DFT results

Formula  Space group  System  Theory  Remark  Result
C2H6Cl5SeTa  Cmc21  at 0.5 GPa  rev-vdW-DF2  -  hole conductivity effective mass (directional harmonic mean) 5.245 m0
rhombohedral Zn4MgSSe4  R3m  ε_biax = +1.5% in the (10-10) plane  DFT-PBEsol  -  hole conductivity effective mass (directional harmonic mean) 0.307 m0; strain energy 3.182 meV/atom; mean biaxial stress (tension positive) 1.581 GPa
rhombohedral ZrGeO4  R-3m  -  DFT-PBEsol  -  hole conductivity effective mass (directional harmonic mean) 0.961 m0; shear modulus (VRH average) 64.09 GPa; Hill-averaged Young's modulus 175.0 GPa; elastic constant C11 332.0 GPa; elastic constant C12 178.0 GPa
tetragonal ZnCu2O4  I4_1/a  -  DFT-PBEsol  doubtful  hole conductivity effective mass (directional harmonic mean) 3.641 m0
CaBi2O6  P-31m  +1% biaxial strain in the (10-10) plane  TM  -  hole conductivity effective mass (directional harmonic mean) 3.811 m0
C11H7N  P21  -  r2SCAN+D4  doubtful: the cell isn't fully relaxed  hole conductivity effective mass (directional harmonic mean) 2.870 m0
tetragonal pentaerythritol (C5H12O4)  -  -  SCAN  -  hole conductivity effective mass (directional harmonic mean) 2.987 m0
tetragonal RbCs3O2  P-4m2  -  optB88-vdW  doubtful  hole conductivity effective mass (directional harmonic mean) 2.434 m0
monoclinic Al2In2P3Sb  Cm  -  DFT-PBEsol  -  hole conductivity effective mass (directional harmonic mean) 0.193 m0; shear modulus (VRH average) 33.52 GPa; Hill-averaged Young's modulus 86.19 GPa; polycrystalline Poisson's ratio ν (Hill average) 0.286; calculated Vickers hardness (empirical relation) 5.061 GPa
orthorhombic CS2  Cmce  external pressure of 2 GPa  DFT (LDA)  -  hole conductivity effective mass (directional harmonic mean) 0.740 m0
orthorhombic Zn3HgMgTe5  Imm2  -  DFT-PBEsol  -  hole conductivity effective mass (directional harmonic mean) 0.191 m0
delafossite AlAgO2  R-3m  under uniaxial strain of +0.75% in the [11-20] direction  WC  doubtful  hole conductivity effective mass (directional harmonic mean) 1.211 m0